Simulation summary

Calculations on the initial uptake of tricarbonyl(trimethylenemethane)ruthenium after the inhibitor butylamine (100 Pa; a layer with a one-molecule gap in each cell wherever it stays) on TiN(100) (bare) versus OH-terminated a-SiO2 at 4.1 per nm² (precursor at 10 Pa) with transition-state theory on r²SCAN+rVV10 (no better than guessing on published processes) (remark: this method missed its lab check on sticking probabilities; first steps on ideal surfaces, not a film's selectivity; one patch of a glass that a learned potential made; the limits are for a further step that takes 1 s or no time; the reference surface relaxed to a lower form; the slab has a lower form; this approach missed its lab check on selectivity; uptake on TiN(100) is rough) yield a lower bound on log10 of the TiN(100):SiO2 uptake-rate ratio at 250 °C of -15.3, a lower bound on log10 of the TiN(100):SiO2 uptake-rate ratio at 350 °C of -13.0, an upper end of the estimated range of log10 of the TiN(100)-to-SiO2 uptake rate ratio at 250 °C of -13.8 and an upper end of the estimated range of log10 of the TiN(100)-to-SiO2 uptake rate ratio at 350 °C of -9.7.